DFT-PBEsol predicts that monoclinic Lu1 Ni4 O8 Sc1 in C2/m has a mean distance from the Ni site to its 5 nearest neighbours of 1.913 Å.